First-principles data

We ran harmonic transition-state theory on r²SCAN+rVV10//rev-vdW-DF2 on the reaction step from Al(CH3)3Cl* and MoCl4* to Al(CH3)2Cl* and Mo(CH3)Cl4* on the Mo(321) facet (remark: the same calculation in rev-vdW-DF2 missed its lab check on barriers; the barrier may be far too high, as the path may not begin at the reactant's lowest pose; only an estimate, as no saddle converged; further bonds break past the saddle) and found that its base-10 logarithm of the per-site forward rate constant in s⁻¹ at 200 °C and unit coverages is -2.2, its base-10 logarithm of the per-site forward rate constant in s⁻¹ at 300 °C and unit coverages is 0.4, its base-10 logarithm of the per-site forward rate constant in s⁻¹ at 400 °C and unit coverages is 2.2 and its log10 of the backward rate constant in site⁻¹ s⁻¹ at 300 °C and unit coverages is -0.1.

We ran harmonic transition-state theory on r²SCAN+rVV10//rev-vdW-DF2 on the reaction Ru(dmpd)2* + O* → Ru(CH3C(CH2)CHC(CH2)CH2)(dmpd)* + OH* on Ru(10-15) (dmpd: 2,4-dimethylpentadienyl) (remark: the same calculation in rev-vdW-DF2 missed its lab check on barriers; a much lower path may exist) and found that its base-10 logarithm of the per-site forward rate constant in s⁻¹ at 200 °C and unit coverages is -9.6, its base-10 logarithm of the per-site forward rate constant in s⁻¹ at 300 °C and unit coverages is -5.7, its base-10 logarithm of the per-site forward rate constant in s⁻¹ at 400 °C and unit coverages is -2.9 and its log10 of the backward rate constant in site⁻¹ s⁻¹ at 300 °C and unit coverages is -16.8.

We ran harmonic transition-state theory on r²SCAN+rVV10//rev-vdW-DF2 on Al(C2H5)F* dissociation into AlF* and C2H5* on the Al/Rh-terminated RhAl(110) surface (remark: the same calculation in rev-vdW-DF2 missed its lab check on barriers) and found that its log10 of the rate constant of the forward reaction in s⁻¹ at 200 °C is 7.0, its log10 of the rate constant of the forward reaction in s⁻¹ at 300 °C is 7.9, its log10 of the rate constant of the forward reaction in s⁻¹ at 400 °C is 8.6 and its log10 of the backward rate constant in site⁻¹ s⁻¹ at 300 °C and unit coverages is 9.3.

We ran harmonic transition-state theory on r²SCAN+rVV10//rev-vdW-DF2 on the reaction CH3* → CH2* + H* on Ni/Si-terminated NiSi(111) (remark: the same calculation in rev-vdW-DF2 missed its lab check on barriers) and found that its log10 of the rate constant of the forward reaction in s⁻¹ at 200 °C is -2.5, its log10 of the rate constant of the forward reaction in s⁻¹ at 300 °C is 0.0, its log10 of the rate constant of the forward reaction in s⁻¹ at 400 °C is 1.9 and its log10 of the backward rate constant in site⁻¹ s⁻¹ at 300 °C and unit coverages is 0.9.

When the step in which adsorbed RhF6 and adsorbed B react to give adsorbed RhF5 and adsorbed BF on Rh(111) is calculated with harmonic transition-state theory on RPBE//rev-vdW-DF2, the base-10 logarithm of the per-site forward rate constant in s⁻¹ at 200 °C and unit coverages is 5.1, the base-10 logarithm of the per-site forward rate constant in s⁻¹ at 300 °C and unit coverages is 6.4, the base-10 logarithm of the per-site forward rate constant in s⁻¹ at 400 °C and unit coverages is 7.3 and the log10 of the backward rate constant in site⁻¹ s⁻¹ at 300 °C and unit coverages is -18.7.

We ran harmonic transition-state theory on rev-vdW-DF2 on the reaction WCl2* + H* → WCl* + HCl* on Si-terminated tetragonal WSi2(112) (remark: this method missed its lab check on barriers) and found that its base-10 logarithm of the per-site forward rate constant in s⁻¹ at 200 °C and unit coverages is -4.6, its base-10 logarithm of the per-site forward rate constant in s⁻¹ at 300 °C and unit coverages is -1.5, its base-10 logarithm of the per-site forward rate constant in s⁻¹ at 400 °C and unit coverages is 0.7 and its log10 of the backward rate constant in site⁻¹ s⁻¹ at 300 °C and unit coverages is 9.7.

When scission of surface-bound CCC into surface-bound C2 and a carbon adatom on Ir(111) is calculated with harmonic transition-state theory on rev-vdW-DF2 (remark: this method missed its lab check on barriers), the log10 of the rate constant of the forward reaction in s⁻¹ at 200 °C is 2.3, the log10 of the rate constant of the forward reaction in s⁻¹ at 300 °C is 4.2, the log10 of the rate constant of the forward reaction in s⁻¹ at 400 °C is 5.5 and the log10 of the backward rate constant in site⁻¹ s⁻¹ at 300 °C and unit coverages is 0.5.

When the H-transfer step from adsorbed CH2CH2OH to the Co(0001) surface, CH2CH2OH* → CH2CHOH* + H* is calculated with harmonic transition-state theory on r²SCAN+rVV10//rev-vdW-DF2 (remark: the same calculation in rev-vdW-DF2 missed its lab check on barriers), the log10 of the rate constant of the forward reaction in s⁻¹ at 200 °C is 10.1, the log10 of the rate constant of the forward reaction in s⁻¹ at 300 °C is 10.5, the log10 of the rate constant of the forward reaction in s⁻¹ at 400 °C is 10.9 and the log10 of the backward rate constant in site⁻¹ s⁻¹ at 300 °C and unit coverages is 6.6.